Compound	Symmetry	Case	Theory	Remark	Result
Pt₉Pd₂Au intermetallic	P4/mmm	Pd_Pt× (site 2 of 4), 24-atom cell, μ_i = μ_i(pure element)	LDA	doubtful: it includes the strain energy of another functional's geometry	formation energy E_f 0.0 eV
Zr8NO2	-	(10-10) film, about 12 Å thick (on the ordered crystal's own axes), with C for the outermost O	PBEsol	-	average nearest-neighbor distance 2.125 Å; thickness t measured between outermost atomic centres 10.08 Å; nearest-neighbour separation between a substitutional atom and the host film 2.128 Å
SnGe₅ (tin germanide)	Cmc2₁	(100) slab, 12.3-Å-thick slab passivated with hydrogen	TM	doubtful: it includes the strain energy of another functional's geometry	surface formation energy with respect to the bulk and H₂ molecules 0.352 J m⁻²
GaAlAsSb	Pmm2	V_Ga× (site 1 of 3), supercell of 24 atoms	mBEEF	-	electronic density of states near the Fermi level (within about 0.4 eV) 0.377 states/eV per atom
Co₆BGe₂	P6̄2m	B_Ge×, supercell of 27 atoms	r2SCAN	-	electronic density of states near the Fermi level (within about 0.4 eV) 0.740 states/eV per atom; spin polarization near the Fermi level -66.93 %; total spin moment m_s of the cell 22.71 Bohr magnetons; maximum local spin moment 1.494 Bohr magnetons
Sr₃LaTaAl₃O₁₂	Amm2	V_Al× (site 2 of 2), supercell of 40 atoms	HSE06	-	electronic density of states near the Fermi level (within about 0.4 eV) 0.451 states/eV per atom
Zr₃InC (zirconium indium carbide)	C2/m	(110) slab, d_slab = 8.4 Å	SG4	doubtful: it includes the strain energy of another functional's geometry	surface energy σ 1.9 J m⁻²
Pt₈CoAuZn₆ intermetallic	Cmmm	-	PBEsol	doubtful: it relaxed to a cell whose proportions differ from the given one's by over 8%	theoretical E_gap 0.0 eV
MgZn3Si2O8	Imm2	neutral Si-on-Zn antisite (4-fold site), 28-atom cell	HSE06	-	theoretical maximum bandgap in the neighbourhood of the Fermi energy 1.921 eV; theoretical gap between the highest occupied and lowest unoccupied levels 1.918 eV
Li₃TaNb₂Co₃Al₃	Cc	-	r2SCAN	-	a 7.388 Å; b lattice parameter 12.66 Å; lattice parameter c 7.335 Å; D_calc 6.654 g/cm^3; average nearest-neighbor distance 2.497 Å; angle β between the conventional lattice vectors a and c 110.2 degrees
RhPd5	P4/mmm	(101) surface, 10.6 Å film	LDA	doubtful	electronic density of states near the Fermi level (within about 0.2 eV) 2.168 states/eV per atom
Zr3Pt5	P4/mmm	Ti substituting for Zr (14-fold site), 1 in 12	optPBE-vdW	-	electronic density of states near the Fermi level (within about 0.4 eV) 0.492 states/eV per atom